Cu (space group Fm-3m), free-standing 3.1 nm thick (111) film, 15 atomic layers, with 9 H atoms/nm² adsorbed in an ordered layer on the top face, 300 K, current along [10-1] by RPBE on rescaled r2SCAN geometries (remark: not checked against measurements) → ballistic conductance per width 32.4 G₀/nm, ballistic conductance per cross-sectional area 0.789 ×10¹⁵ S/m², ratio to the bulk's ballistic conductance per area 0.706, ratio to the bulk's conductivity (at the same constant relaxation time) 0.532, ratio to the clean film's ballistic conductance (along the same crystal direction) 0.713
Ir (space group #225), free-standing (110) slab, 3 nm thick,, 22 atomic layers thick, [1$\bar{1}$0] transport direction, T = 300 K by PBEsol on rescaled r2SCAN geometries (remark: not checked against measurements) → ballistic conductance per width 59.0 G₀/nm, ballistic conductance per cross-sectional area 1.53 ×10¹⁵ S/m², ratio to the bulk's ballistic conductance per area 0.751, ratio to the bulk's conductivity (at the same constant relaxation time) 0.606
Rh (space group #225), free-standing (111) slab, 1.76 nm thick,, 8 atomic planes, ordered array of 8 O adatoms per nm² on the upper surface, at 300 K, current flow in the [10$\bar{1}$] direction by RPBE on rescaled r2SCAN geometries (remark: not checked against measurements; functionals differ widely on its moments) → ballistic conductance per width 34.1 G₀/nm, ballistic conductance per cross-sectional area 1.49 ×10¹⁵ S/m², ratio to the bulk's ballistic conductance per area 0.657, ratio to the bulk's conductivity (at the same constant relaxation time) 0.441
Al1 Ru1 (space group #221), free-standing (100) slab, 0.75 nm thick,, 5 atomic planes, both outermost planes Al, [011] transport at 300 K by PBEsol + non-self-consistent spin-orbit coupling on rescaled r2SCAN geometries (remark: not checked against measurements) → ballistic conductance per width 4.61 G₀/nm, ballistic conductance per cross-sectional area 0.480 ×10¹⁵ S/m², ratio to the bulk's ballistic conductance per area 0.359, ratio to the bulk's conductivity (at the same constant relaxation time) 0.458
Co1 Si2 (space group #225), free-standing (111) slab, 3.07 nm thick,, atomic layers: 30, termination: Si on Co (both surfaces), as-cut outer layer spacing: 0.77 Å, adsorbate: H (ordered, top surface), coverage: 8.2 atoms/nm², temperature: 300 K, current direction: [1$\bar{2}$1] by r²SCAN (remark: not checked against measurements) → ballistic conductance per width (Fermi level shifted by -0.2 eV) 29.5 G₀/nm, ballistic conductance per width (Fermi level shifted by -0.1 eV) 28.3 G₀/nm, ballistic conductance per width (Fermi level shifted by +0.1 eV) 27.1 G₀/nm, ballistic conductance per width (Fermi level shifted by +0.2 eV) 25.6 G₀/nm